First-principles data

Pt4GeSi3 (Pm), uniaxial strain ∥ [010]: +1% by DFT-PBEsol => DOS near EF (about ±0.2 eV) 0.231 states/eV per atom, total energy per atom referenced to zero strain 0.601 meV/atom, uniaxial stress (+ tensile, − compressive) 1.232 GPa
tetragonal chalcocite (copper(I) sulfide), +1% [110] uniaxial strain, lateral dimensions fixed by r²SCAN+D3(BJ)-ATM (remark: doubtful) => harmonic average of the effective mass of holes over crystal directions 0.996 m₀ [measured: unstrained Cu2S (γ): hole mass 0.58 m_e (single crystal, 300 K, thermoelectric power)]
ScIn4GaN6 (P3m1), (0001) biaxial strain, ε = +1.5% by DFT (LDA) => (0001) out-of-plane strain -1.454 %
HfTiC2 (P4/mmm) by DFT-PBEsol => average volume per atom 11.2 Å^3/atom